Compound & Space group & System & Functional & Computed widest gap near the Fermi level [eV] & Computed gap between filled and empty levels [eV] \\
\hline
SnGeSe4 & Pc & neutral Se vacancy (site 3 of 4), 36-atom cell & HSE06 & 2.112 & 2.112 \\